Computed values

Calculations on a surface Ge atom (bonded to 3 Ge, and to Cl of the adsorbate; 1.7 Å below the adsorbate-free surface's top heavy atom) beside reacted ZrCl4 (split into Cl3HOZr (with OH from the slab, on O) and Cl (on Ge)) on (2×1)-reconstructed Ge(100) surface with one Ge–OH and one Ge–H per dimer, all Ge–OH on the same side of the row (θ = 0.78 nm⁻²) with r2SCAN on r2SCAN+rVV10 geometries (remark: other products may be lower) yield a Bader charge of Ge (ground state) of 0.43 e and a Bader charge of Ge (with the core hole, counting its charge) of 0.17 e.
With HSE06 ΔSCF, we obtain for an O atom (bonded to 2 Ga at 1.83 to 1.87 Å and 1 Zn at 2.04 Å; 2.1 Å from the defect's centre; 2.2 Å into the amorphous InGaZnO4 from the interface) at an O vacancy (charge +2; 3.9 Å into the amorphous InGaZnO4 from the interface) in a stack of bilayer of a-Al2O3 on top of a-InGaZnO4 (remark: atoms' shifts narrowly missed their lab check; one small model of the interface; includes a wider rearrangement of the stack; an unsure alignment) a core-level O 1s binding-energy shift (relative to the mean line inside the amorphous InGaZnO4 without the defect) of 0.99 eV.
Calculations on the interstitially C-doped Σ17 (1 -5 5)/(-7 -1 1) asymmetric GB (61.9°) in CoSi2 (C1, fluorite) (MLIP stability rank 97/107 (rank 1 most stable), solute coverage 0.99 atoms/nm²) with r2SCAN meta-GGA (remark: not checked against measurements) yield a segregation energy from its most stable site in bulk CoSi2 (negative if bound) of 1.48 eV.
Calculations on the etch step *Zr + *OH + HF(g) + HF(g) → *Zr-F + HF(g) + H2O(g) (HF turning OH into H2O, with a second HF as the proton's relay) on hydroxylated monoclinic ZrO2(001), with 7.5 bridging OH per nm² (1.07 nm² cell) with rev-vdW-DF2//r2SCAN+rVV10 (remark: not checked against measurements; a better way to the gas may need less; no saddle was found; the barrier from the intact adsorbed state is unknown) yield an overall barrier (largest rise from any state to a later one, desorption included) of 1.77 eV.
With r2SCAN meta-GGA, we obtain for C trapped at a vacancy of Si in RhSi (Pnma) (C next to 5 Rh, including the vacancy's formation, C taken from CH4 with release of H2, removed Si referred to the pure element) (remark: not checked against measurements) a solution energy (without zero-point energy) of 5.56 eV and a solution energy (with zero-point energy) of 4.96 eV.
With r2SCAN meta-GGA, we obtain for AlAs (F-43m) with 6.25% of the Al atoms replaced by Cd (1.4×10²¹ cm⁻³) (periodic neutral impurities, r2SCAN lattice of the undoped host, spin-orbit coupling neglected) (remark: not checked against measurements) a Fermi level below the valence band edge of 0.182 eV and a Fermi level below the conduction band edge of 1.895 eV.
Calculations on the intermediate in the aqueous cleavage of the Si-O bond of Si(OH)-O at a corner of the cube Si8O12, whose other corners bear H (a cluster model of SiO2) by F⁻ (3 further explicit waters, etchant at 1 mol/L, associative path; at this point: adduct) with B3LYP-D4/C-PCM yield a Si-O distance (bond to the leaving group) of 1.679 Å, a Si-F distance (new bond) of 1.747 Å and an angle between the new bond and the bond to the leaving group of 88 degrees.
With DD-PBE0 on HSE06 geometries, we obtain for a Si-on-C antisite neighboring vanadium incorporated on the Si sublattice in 4H-SiC (P6_3mc) (4H polytype, charge -1, spin 1, on the quasi-cubic site of C and the quasi-cubic site of Si, about C3v symmetry, nucleus: Si with 3 C at 1.88 to 1.89 Å and 1 Si at 2.17 Å, 3.78 Å from the atom with the most spin, mean of 3 alike) (remark: the isotropic part lacks core polarization) an isotropic ²⁹Si hyperfine coupling a of -12.3 MHz and an axial ²⁹Si hyperfine coupling b (A∥ = a + 2b) of -0.88 MHz.
With DD-PBE0 on HSE06 geometries, we obtain for the Ge–vacancy complex (Ge_{La}–Va_{O}) in A-La2O3 (charge 0, spin 1/2, on the O site with 4 La at a mean 2.39 Å, about Cs symmetry, nucleus: Ge with 2 O at 1.91 Å, part of the defect and with the most spin) (remark: this charge is never the stable one) a quadrupole coupling eQVzz/h of ⁷³Ge of -28.8 MHz and a net spin on the atom (in its Voronoi cell) of 0.522 electrons.
With harmonic transition-state theory on rev-vdW-DF2, we obtain for the elementary step TaI5* → TaI4* + I* on Al3Ta(110) (Al termination) with C2H5 pre-adsorbed at 5.0 per nm² (in-plane cell area 1.4 nm²) (remark: this method missed its lab check on clean surfaces' barriers; the layer rearranges into a higher form than its reference, and a lower one may exist; may be too fast, as any rise to the separated fragments isn't counted) a log10 of the forward rate constant in s⁻¹ (200 °C) of 8.7, a log10 of the forward rate constant in s⁻¹ (300 °C) of 9.4 and a log10 of the forward rate constant in s⁻¹ (400 °C) of 9.9.
With PBE0-D3(BJ)/SMD//B3LYP-D4, we obtain for the reaction Si(OH)(CH3)2(OSiH3) + H2O2 → Si(OH)(CH3)2(OOH) + SiH3(OH) in aqueous solution (1 mol dm⁻³ in pure water, undissociated forms, no explicit solvent) (remark: checked against only a few measurements) a Gibbs energy of reaction at 25 °C of 24.5 kJ/mol.
Calculations on Mn diffusion along the Σ3 (112)[1-10] symmetric tilt grain boundary in fcc Cu with RPBE (remark: the same calculation in r2SCAN missed its lab check) yield a segregation energy from its most stable site in bulk Cu (negative if bound) of -0.09 eV.
Calculations on a Si dangling bond back-bonded to three C atoms near the SiO2/4H-SiC(1-100) interface (0.2 Å into the 4H-SiC from interface 1, total charge 0, reaction: Si• + HF → Si-F + H) with HSE06 hybrid DFT (remark: one path at one site in one model; the released atom ends up bonded, not free; the products have a lower arrangement; not checked against measurements) yield a reaction energy (final less initial state) of 0.07 eV.
With rev-vdW-DF2, we obtain for AlH(CH3)(ads) on (Al,Ni)-terminated NiAl(110) with CH3(ads) already present at 7.5 nm⁻² (in-plane cell area 0.94 nm²) (remark: the layer rearranges into a lower form than its reference) a shortest bond from adsorbate Al to surface Ni of 2.35 Å, a shortest bond from adsorbate Al to surface Al of 2.71 Å, a shortest bond from adsorbate H to surface Ni of 1.54 Å, a Al-C bond length within the adsorbate of 1.97 Å, a C-H bond length within the adsorbate of 1.10 Å and a Al-H bond length within the adsorbate of 1.84 Å.
Calculations on the band of the antisymmetric N-C stretch of CH3 bonded to N (the higher in wavenumber of 2 such; 2 modes per cell) at the reacting site after the step O-H* + HfCp(NMe2)3 → O-Hf(NMe2)3* + CpH on hydroxylated α-cristobalite SiO2(101) (single silanols, 4.9 OH/nm²) (in-plane cell area of 1.6 nm²) with DFT (PBEsol) (remark: not checked against measurements; the product may have lower forms) yield an infrared intensity (per cell, field normal to the surface) of 19 km/mol.
With HSE06-D3(BJ)//r2SCAN+rVV10, we obtain for the etch step *W + *OH + HCl(g) → *W-Cl + H2O(g) (HCl turning OH into H2O; once the site has reacted with 1 HCl) on bare monoclinic WO3(001) (1.08 nm² cell) (remark: not checked against measurements; a better way to the gas may need less) a desorption energy of the gaseous product of 2.11 eV.